Simulation summary

[r2SCAN] ZrH (zirconium monohydride) in Pnma: net magnetic moment = 0.00 μB/atom
[r2SCAN] Rb2Sr2Ir2O9 in P3: formation energy = -1.66 eV/atom
[r2SCAN] Cs2NaYbBr6 in Fm-3m: formation energy = -2.00 eV/atom
[r2SCAN] Zr3InB in Pm-3m: volume = 20.2 Å³/atom
[r2SCAN] TiO(OH) in R3m: largest atomic moment = 0.67 μB, magnetisation = 0.31 T, size of the spin polarisation at Fermi level = 100 %, lead of parallel spins over the best other order = 5 meV per magnetic atom
[DD-r2SCANH with spin-orbit coupling] RbKMg2F6 in Fm-3m: calculated band gap = 13.31 eV
[r2SCAN+U] ScWO3 in R3c: net magnetic moment = 0.00 μB/atom
[PBE] SiO2 (silica) in Imm2: net magnetic moment = 0.00 μB/atom
[r2SCAN] Ba3Cu2S2F4 in Fmmm: formation energy = -2.79 eV/atom
[r2SCAN+U] Cs2MgNiO4 in I-4: volume = 18.5 Å³/atom
[HSE06] α-yttrium fluorosulfide in P4/nmm: calculated band gap = 2.28 eV
[r2SCAN] Pd3Sb in Fm-3m: density = 11.26 g/cm³, energy above competing phases = 57 meV/atom, cohesive energy = 4.08 eV/atom, states at Fermi level = 0.44 per eV per atom